We ran PBE on a slab cut parallel to the (100) plane of MoWGe2Si2 (ca. 8 Å thick, in the ordered crystal's own setting, outermost Ge sites occupied by Hf) and found that its mean NN distance is 2.650 Å, its vertical height h between the lowest and highest atoms is 7.127 Å and its separation between a replacement atom and the closest atom in the rest of the thin film is 2.768 Å.

When the H_i^× defect in ordered AlP0.5As0.5 (Pmn21, orthorhombic) (32 atoms per supercell) is calculated with HSE03 (remark: doubtful), the net spin magnetization integrated over the cell is 0.250 Bohr magnetons and the largest atomic spin magnetic moment is 0.010 Bohr magnetons.

We ran PBE on Ti5CN4 (Immm) and found that its DOS within ~0.2 eV of EF is 0.385 states/eV per atom.

When the Ta_Sb^× defect in RuTaSb (F-43m, cubic) (24-atom supercell, referenced to the pure elements) is calculated with PBEsol, the energy of formation is 2.26 eV.